cubic Y2O3 (Ia-3), Ca on Y's site next to Ge on Y's site, charge +1, spin 1/2, on the Y site with 6 O at a mean 2.28 Å and the Y site with 6 O at a mean 2.28 Å, about C1 symmetry, nucleus: Y with 6 O at 2.19 to 2.43 Å, 2.29 Å from the atom with the most spin
functional: DD-PBE0 on HSE06 geometries
remark: the isotropic part lacks core polarization
isotropic ⁸⁹Y hyperfine coupling a: 6.69 MHz
axial ⁸⁹Y hyperfine coupling b (A∥ = a + 2b): 0.16 MHz